Compound  Space group  Method  ρλ along the worst axis [×10⁻¹⁶ Ω m²]
orthorhombic Mg2Pt3Cu  #65  DFT-r2SCAN  13.0
orthorhombic La2MgSi3  #69  DFT-r2SCAN  49.5